Calculated properties

monoclinic C6Ta5Zr in C2/m, (100) surface, thickness t = 14.4 Å / DFT-PBE / WF: 4.08 eV
monoclinic SSe2Sn2Te in P2/m, 2D sheet, 2 ML / PBE+D3(BJ) / energy of cleavage: 0.36 J/m^2